Computed values

1. Cu2O2SSc2Se in P4mm, tetragonal, temperature: 600, bands: hse06, doping: 21: Boltzmann transport at a constant relaxation time (r2SCAN's bands fitted to HSE06's, with spin-orbit coupling) Seebeck coefficient with 10²¹ holes per cm³ at 600 K from the bands alone 155 μV/K, conductivity mass with 10²¹ holes per cm³ at 600 K 0.94 mₑ, complexity factor with 10²¹ holes per cm³ at 600 K 6.3, peak power factor with holes at 600 K for 10 fs 72.2 μW/(cm K²), peak power factor with holes at 600 K for 10 fs along the best axis 109.2 μW/(cm K²), ratio of the best axis's peak power factor with holes at 600 K to the worst axis's at that doping 67.3
2. CrB-type tantalum monoboride, (131) facet: r2SCAN surface energy 3.62 J/m²
3. Mg2W3O8 in Cm: r2SCAN calculated band gap 1.34 eV
4. B4Be2GeO28Si5Sr8 in P2, monoclinic: G₀W₀@r2SCAN (with r2SCAN's spin-orbit coupling added) calculated least direct gap by G0W0 with spin-orbit coupling 7.75 eV, calculated excess of the least direct gap over the band gap by G0W0 with spin-orbit coupling 0.00 eV
5. Cl6KV in C2/c, monoclinic, (10-1) facet: r2SCAN+rVV10 surface energy 0.16 J/m²
6. Ca2O3Sr in P-3m1, trigonal: r2SCAN bulk modulus 108 GPa
7. YMoN2 in Pnma, (103) surface: r2SCAN work function 3.77 eV
8. Ra2PdV2O8 in C2/m: r2SCAN energy of formation -2.61 eV per atom
9. Au3Ba4Ge20 in Pm-3n, cubic, element: Ba: a learned potential, harmonic, on a structure that the potential relaxed and DFT didn't lowest optical phonon at Γ (negative if imaginary) by a learned potential 36 cm⁻¹, highest phonon at Γ without the LO shift by a learned potential 252 cm⁻¹, lowest phonon among the waves that double the cell (negative if imaginary) by a learned potential 31 cm⁻¹, most imaginary phonon (negative, or 0 if there is none) by a learned potential 0 cm⁻¹, top of the phonon spectrum by a learned potential 252 cm⁻¹, mean phonon frequency by a learned potential 146 cm⁻¹
10. BeCuSe2 in P-4m2, tetragonal: r2SCAN energy of formation -0.52 eV per atom
11. Al2GeMnNi4 in R-3m, rhombohedral: r2SCAN net moment 0.00 μB per atom
12. Nd14Bi6O15 in Amm2: r2SCAN least plasma energy over polarisations 0.00 eV, ratio of the second-greatest to the greatest of the three principal plasma energies 0.98, share of sunlight that a flat surface absorbs 52 %, transmittance of daylight through a film 10 nm thick 94 %, plasmonic quality −ε1/ε2 at 633 nm 0.00, reflectance at 633 nm 46 %
13. O10TaV3 in P4/n, tetragonal: r2SCAN+rVV10 volume 12.2 Å³ per atom
14. Mn3Sn2S2 in R-3m: r2SCAN density 5.70 g/cm³, energy above competing phases 239 meV/atom, cohesive energy 3.58 eV/atom, states at Fermi level 0.45 per eV per atom
15. MoRe3B4 in P3m1: r2SCAN shear modulus 126 GPa, Young's modulus 334 GPa
16. potassium calcium triiodide (KCaI3) in R3c, rhombohedral: r2SCAN net moment 0.00 μB per atom
17. Hg3Rh in Cmmm, orthorhombic: r2SCAN+rVV10 volume 21.4 Å³ per atom
18. Lu2CrTh3O12 in Cmme, temperature: 300: HSE06 lattice thermal conductivity in its best direction at 300 K by the Boltzmann equation in HSE06 7.67 W/(m K), mean lattice thermal conductivity with one isotope of each element at 300 K by the Boltzmann equation in HSE06 5.85 W/(m K), share of the heat-carrying phonons' scattering that is by four-phonon collisions at 300 K by the Boltzmann equation in HSE06 7.8 %, free path beyond which half of the heat is carried at 300 K by the Boltzmann equation in HSE06 15.5 nm, lattice thermal conductivity along a at 300 K by the Boltzmann equation in HSE06 7.24 W/(m K), lattice thermal conductivity along b at 300 K by the Boltzmann equation in HSE06 7.67 W/(m K)
19. Ga2O7Ti2 in C2/m, monoclinic, (001) facet: r2SCAN ionization potential 7.70 eV
20. CdGeRb2S4 in Pca21, orthorhombic, (012) facet: r2SCAN+rVV10 surface energy 0.40 J/m²
21. Ge2RuZr2 in C2/m, monoclinic: r2SCAN energy of formation -0.80 eV per atom
22. B3AsSe2 in R3m: r2SCAN+rVV10 density 4.76 g/cm³, energy above competing phases 53 meV/atom
23. Pt2Re in P-3m1, trigonal, (01-11) facet: r2SCAN+rVV10 surface energy 2.38 J/m²
24. cubic Laves phase Fe2Gd: r2SCAN shear modulus 28 GPa, Young's modulus 77 GPa